orthorhombic SrZrO3 (space group Pnma), absolute temperature 300 K
functional: r²SCAN
100 × F_cubic/F_harmonic at classical thermal displacements: 14
four-phonon share of heat-carrying phonon scattering in per cent: 11
percentage contribution of tunneling to thermal conductivity: 15

AgIn3Sb2Te2 (space group P-4m2), p-type carriers
functional: r²SCAN+SOC
remark: The undoped crystal's own electrons and holes change the coefficient by 10 μV/K or more up to 10¹⁹ per cm³ at 300 K, up to 10¹⁹ at 600 K and up to 10²⁰ at 900 K, and the second set's often at heavier doping and lower temperature too. Those values, of which some even have their sign reversed, hang on the gap, and on giving electrons and holes the same relaxation time. r2SCAN usually makes a gap too narrow. HSE06 gives these bands a gap of 0.27 eV
300 K Seebeck coefficient when doped to 1e+18 carriers per cubic centimeter: 13 uV/K
300 K Seebeck coefficient when doped to 1e+19 carriers per cubic centimeter: 199 uV/K
300 K Seebeck coefficient when doped to 1e+20 carriers per cubic centimeter: 89 uV/K
300 K Seebeck coefficient when doped to 1e+21 carriers per cubic centimeter: 25 uV/K

wadsleyite (Mg2SiO4) (space group Imma), at 300 K
functional: r²SCAN
κL,a: 24 W/(m·K)
κL,b: 19 W/(m·K)
LTC along the c-axis: 18 W/(m·K)
experiment: Mg2SiO4 (forsterite, Pnma): thermal conductivity = 5.15 W/(m K) (295 K), thermal conductivity = 5.12 W/(m K) (average over directions)

MgMn(CO3)2 (space group R-3)
functional: r²SCAN+U
1D u_rms(Mg) at 298 K: 0.077 Å
1D u_rms(Mn) at 298 K: 0.081 Å
1D u_rms(C) at 298 K: 0.073 Å
1D u_rms(O) at 298 K: 0.086 Å